[hybrid DFT (HSE06)] baddeleyite-type hafnium dioxide, fluorine substitutional on oxygen next to an interstitial hydrogen atom, charge +1, spin 1/2, on the O site with 3 Hf at a mean 2.08 Å, about C1 symmetry, nucleus: Hf with 7 O at 2.05 to 2.24 Å, 3.34 Å from the atom with the most spin (remark: hardly checked against measurements for such a metal; this charge is never the stable one; the orbital term is left out, and may be large; the isotropic part lacks core polarization): principal ¹⁷⁷Hf hyperfine value (smallest in size) = 16.9 MHz, principal ¹⁷⁷Hf hyperfine value (middle in size) = 19.4 MHz, principal ¹⁷⁷Hf hyperfine value (largest in size) = 19.6 MHz
[hybrid DFT (HSE06)] ordered Hf0.5Zr0.5O2 (space group No. 7), carbon substitutional on oxygen next to an interstitial hydrogen atom, polar orthorhombic phase, Hf and Zr in alternate (001) planes, charge 0, spin 1/2, on the O site with 2 Hf and 1 Zr at a mean 2.11 Å, about C1 symmetry, nucleus: Hf with 6 O at 2.07 to 2.23 Å, 1 C at 2.15 Å and 1 H at 2.54 Å, 2.15 Å from the atom with the most spin (remark: this charge is never the stable one; the isotropic part lacks core polarization): principal ¹⁷⁷Hf hyperfine value (smallest in size) = -21.7 MHz, principal ¹⁷⁷Hf hyperfine value (middle in size) = -25.5 MHz, principal ¹⁷⁷Hf hyperfine value (largest in size) = -26.2 MHz
[hybrid DFT (HSE06)] HfSiO4 (hafnium orthosilicate) (space group No. 141), vacancy on the oxygen sublattice next to an interstitial hydrogen atom, charge 0, spin 1/2, about Cs symmetry, nucleus: Hf with 7 O at 2.10 to 2.31 Å and 1 H at 2.33 Å, 3.66 Å from the atom with the most spin (remark: hardly checked against measurements for such a metal; this charge is never the stable one; the orbital term is left out, and may be large; the isotropic part lacks core polarization): principal ¹⁷⁷Hf hyperfine value (smallest in size) = 64.3 MHz, principal ¹⁷⁷Hf hyperfine value (middle in size) = 79.2 MHz, principal ¹⁷⁷Hf hyperfine value (largest in size) = 98.5 MHz
[hybrid DFT (HSE06)] alpha-quartz SiO2 (space group P3221), Hf on Si's site next to a vacancy of O, charge +1, spin 1/2, about C1 symmetry, nucleus: Hf with 3 O at 1.88 Å, part of the defect, 3.02 Å from the atom with the most spin (remark: this charge is never the stable one; the isotropic part lacks core polarization): principal ¹⁷⁷Hf hyperfine value (smallest in size) = 355 MHz, principal ¹⁷⁷Hf hyperfine value (middle in size) = 356 MHz, principal ¹⁷⁷Hf hyperfine value (largest in size) = 433 MHz